DFT-r2SCAN gives Ba2InGa4Sn3 (space group #115) a calculated energy gap including spin-orbit interaction of 0.00 eV.

DFT-r2SCAN predicts that Mg2PtZn6 (space group #164) has a calculated energy gap including spin-orbit interaction of 0.00 eV.

DFT-HSE06 gives Sr3Ta5O15 (space group P4/mbm) a calculated energy gap including spin-orbit interaction of 0.00 eV.

r2SCAN+rVV10 predicts that Ag2MgGaTe4 (space group I-4) has a calculated energy gap including spin-orbit interaction of 0.00 eV.

DFT-r2SCAN gives Ba2LaAu6 (space group P6/mmm) a calculated energy gap including spin-orbit interaction of 0.00 eV.

DFT-HSE06 predicts that Ag3TeSe (space group R32) has a calculated energy gap including spin-orbit interaction of 0.00 eV.

DFT-r2SCAN gives TaNb14V (space group #123) a calculated energy gap including spin-orbit interaction of 0.00 eV.

DFT-r2SCAN gives AuCu3-type PrSn3 (remark: 4f levels left out) a calculated energy gap including spin-orbit interaction of 0.00 eV.

DFT-r2SCAN gives Hf2Rh2Au (space group #127) a calculated energy gap including spin-orbit interaction of 0.00 eV.

DFT-r2SCAN gives TiPd2Au3 (space group #11) a calculated energy gap including spin-orbit interaction of 0.00 eV.

DFT-HSE06 gives Ta4BTe8 (space group Pbam) a calculated energy gap including spin-orbit interaction of 0.00 eV.

DFT-r2SCAN gives Y2HfAg (space group P4/mmm) a calculated energy gap including spin-orbit interaction of 0.00 eV.

DFT-r2SCAN gives SrSc2Ir9 (space group #166) a calculated energy gap including spin-orbit interaction of 0.00 eV.

r2SCAN+rVV10 gives Y4Rh3Bi8 (space group P-4m2) a calculated energy gap including spin-orbit interaction of 0.00 eV.

DFT-HSE06 predicts that Li4TmY3Te8 (space group R-3m) (remark: 4f levels left out) has a calculated energy gap including spin-orbit interaction of 1.30 eV.

DFT-r2SCAN predicts that ThRe4Si2 (space group #58) has a calculated energy gap including spin-orbit interaction of 0.00 eV.